Simulation summary

| formula | system | functional | remark | result |
|---|---|---|---|---|
| N substituting for one Ir atom at a depth of 4.4 Å in Ir(111) | relaxed N position: off-site | BEEF-vdW on rescaled rev-vdW-DF2 geometries | the same calculation in rev-vdW-DF2 missed its lab check on pure metals | substitution energy (N taken from gaseous NH3 minus 3/2 H2, Ir returned to solid Ir) 4.54 eV |
| Ti in place of one Rh atom 5.2 Å below the Rh(110) surface | - | RPBE on rescaled rev-vdW-DF2 geometries | the same calculation in rev-vdW-DF2 missed its lab check on pure metals | substitution energy (Ti taken from solid Ti, Rh returned to solid Rh) -2.42 eV |
| Ge in place of one Mo atom 5.0 Å below the Si-terminated tetragonal MoSi2(112) surface | - | r2SCAN+rVV10 on rescaled rev-vdW-DF2 geometries | the same calculation in rev-vdW-DF2 missed its lab check on pure metals | substitution energy (Ge taken from solid Ge, Mo returned to solid Mo) 5.06 eV |
| F in place of one Si atom 5.1 Å below the Si-terminated C49-TiSi2(021) surface | axes a < c < b | rev-vdW-DF2 | this method missed its lab check on pure metals; the real surface would probably be partly covered by its own adatoms | substitution energy (F taken from gaseous HF minus ½ H2, Si returned to solid Si) 2.08 eV |
| Si-terminated TaSi2(10-12) with one Ta atom 1.2 Å below the surface replaced by Mg | relaxed Mg position: off-site | BEEF-vdW on rescaled rev-vdW-DF2 geometries | the same calculation in rev-vdW-DF2 missed its lab check on pure metals | substitution energy (Mg taken from solid Mg, Ta returned to solid Ta) 0.99 eV; segregation energy (from the like site 4.2 Å deep, negative if this site is favored) -1.92 eV |
| substitutional Ru at the Ni site 2.1 Å below the Al/Ni-terminated NiAl(110) surface | - | BEEF-vdW on rescaled rev-vdW-DF2 geometries | the same calculation in rev-vdW-DF2 missed its lab check on pure metals | substitution energy (Ru taken from solid Ru, Ni returned to ferromagnetic solid Ni) 0.07 eV; segregation energy (from the like site 4.2 Å deep, negative if this site is favored) 0.12 eV |
| O in place of one Ti atom 1.1 Å below the Si/Ti-terminated Ti5Si3(0001) surface | O relaxes off the site | r2SCAN+rVV10 on rescaled rev-vdW-DF2 geometries | the same calculation in rev-vdW-DF2 missed its lab check on pure metals; the slab may have a lower magnetic state; a whole plane shifted sideways, so it may depend on the slab's size; metastable, as the impurity lies over 1 eV lower away from the site | substitution energy (O taken from gaseous H2O minus H2, Ti returned to solid Ti) 1.58 eV; segregation energy (from the like site 3.8 Å deep, negative if this site is favored) -1.14 eV |
| Zn in place of one Cu atom 2.1 Å below the Cu(111) surface | - | rev-vdW-DF2 | this method missed its lab check on pure metals | substitution energy (Zn taken from solid Zn, Cu returned to solid Cu) -0.20 eV; segregation energy (from the like site 4.1 Å deep, negative if this site is favored) 0.01 eV |
| Ru replacing one Ni atom in the topmost atomic layer of the Ni-terminated (100) surface of δ-Ni2Si | b < a < c setting | RPBE on rescaled rev-vdW-DF2 geometries | the same calculation in rev-vdW-DF2 missed its lab check on pure metals; the clean slab may be magnetic | substitution energy (Ru taken from solid Ru, Ni returned to ferromagnetic solid Ni) 0.69 eV |
| Si_Co antisite 4.3 Å below the Co/Si-terminated CoSi(100) surface | - | rev-vdW-DF2 | this method missed its lab check on pure metals; the clean slab may be magnetic | substitution energy (Si taken from solid Si, Co returned to ferromagnetic solid Co) 2.60 eV |
| Ga in place of one Si atom 2.1 Å below the Ru/Si-terminated CsCl-type RuSi(110) surface | - | rev-vdW-DF2 | this method missed its lab check on pure metals | substitution energy (Ga taken from gaseous GaH3 minus 3/2 H2, Si returned to solid Si) -0.85 eV; segregation energy (from the like site 4.2 Å deep, negative if this site is favored) 0.16 eV |
| Zn in place of one Si atom in the top plane of the Ni/Si-terminated NiSi(111) surface | axes b < a < c | r2SCAN+rVV10 on rescaled rev-vdW-DF2 geometries | the same calculation in rev-vdW-DF2 missed its lab check on pure metals | substitution energy (Zn taken from solid Zn, Si returned to solid Si) 0.22 eV; segregation energy (from the like site 4.9 Å deep, negative if this site is favored) -0.43 eV |